Simulation summary

crystal & symmetry & case & functional & remark & result \\
\hline
wurtzite GaN & P63mc & Sr on Ga's site, charge 0, spin 1/2, about Cs symmetry, nucleus: Sr with 5 N at 2.31 to 3.05 Å, part of the defect, 2.32 Å from the atom with the most spin & r2SCAN on HSE06 geometries & - & C$_Q$(⁸⁷Sr) 51.9 MHz; local spin population from Voronoi analysis 0.045 electrons \\
monoclinic HfO2 & P21/c & Sr on Hf's site next to interstitial H, charge 0, spin 1/2, about C1 symmetry, nucleus: Sr with 7 O at 2.30 to 2.49 Å and 1 H at 2.75 Å, part of the defect, 2.36 Å from the atom with the most spin & PBEsol on HSE06 geometries & this charge is never the stable one; the sign means little, as η is near 1 & C$_Q$(⁸⁷Sr) -76.2 MHz \\